reduced-density amorphous InGaZnO4 (ρ = 4.75 g cm⁻³), Ga atom (with a share of the trapped electrons; neighbours O at 1.85, 1.87 and 1.92 Å; nearest metal In at 2.78 Å; 1.47 Å from the defect) at an O vacancy (charge 0; the missing O was bonded to 1 In, 1 Ga and 1 Zn; nearest metals Ga at 1.5 Å, In at 1.9 Å, Zn at 2.2 Å, Ga at 3.3 Å and Ga at 3.4 Å)
functional: r2SCAN
remark: a learned potential made the glass
change in atomic-sphere s occupancy Δns (same atom, with the defect minus without): 0.07